Simulation summary

When a neutral vacancy on the vanadium sublattice (v_V) in NbTe6V2 in C2/m, monoclinic (supercell of 27 atoms) is calculated with DFT-PBEsol, the mean outward shift of the defect site's first shell of neighbours is -0.091 Å and the largest shift of a host atom is 0.430 Å. We ran DFT-PBEsol on a neutral vacancy on the Ti sublattice (VTi) in Ge2TiZr in Pmma, orthorhombic (supercell of 32 atoms) and found that its mean outward shift of the defect site's first shell of neighbours is -0.085 Å and its largest shift of a host atom is 0.374 Å.